Crystal	Space group	Case	Functional	Mean outward shift of the defect site's first shell of neighbours [Å]	Largest shift of a host atom [Å]
Ca2Pt3Sb	R-3m	neutral Sb-on-Pt antisite, 24-atom cell	r2SCAN meta-GGA	0.051	0.157
Sr<sub>5</sub>Ga<sub>2</sub>Sb (strontium gallium antimonide)	#69	neutral Sr vacancy (V<sub>Sr</sub>) (14-fold site), supercell size: 32 atoms	r2SCAN meta-GGA	-0.070	0.268
ZrTaV4	F-43m	neutral V-on-Ta antisite, 24-atom cell	r2SCAN meta-GGA	-0.016	0.018
Ga8Te3SeS4	P1	neutral Se-on-Te antisite (site 1 of 3), 32-atom cell	r2SCAN+D3(BJ)	-0.045	0.071
BaSrNCl	#160	neutral Ba vacancy (V<sub>Ba</sub>), supercell size: 28 atoms	HSE06 hybrid DFT	0.284	0.306
Ga6PSb5	Pm	neutral Sb vacancy (site 1 of 5), 24-atom cell	r2SCAN meta-GGA	-0.774	2.708
intermetallic Hf<sub>2</sub>Ir<sub>5</sub>Pt	#55	neutral Ir vacancy (V<sub>Ir</sub>) (site 1 of 3), supercell size: 32 atoms	r2SCAN meta-GGA	-0.018	0.080
intermetallic Pt<sub>3</sub>NiCuAl<sub>7</sub>	#38	neutral Ni-on-Pt antisite defect (Ni<sub>Pt</sub>) (next to 7 Al and 1 Ni), supercell size: 24 atoms	r2SCAN meta-GGA	-0.089	0.135
InAl5As6	C2	neutral As vacancy (next to 4 Al), 48-atom cell	HSE06 hybrid DFT	-0.207	0.512
Ca5Mg	P-62m	neutral Ca-on-Mg antisite, 36-atom cell	r2SCAN meta-GGA	0.073	0.088
W<sub>3</sub>Si<sub>5</sub>C<sub>8</sub>	#6	neutral W vacancy (V<sub>W</sub>) (site 1 of 3), supercell size: 64 atoms	r2SCAN meta-GGA	0.160	0.299
TaNb<sub>7</sub>As<sub>3</sub>P<sub>5</sub>	#5	neutral Nb vacancy (V<sub>Nb</sub>) (site 1 of 4), supercell size: 32 atoms	r2SCAN meta-GGA	-0.019	0.130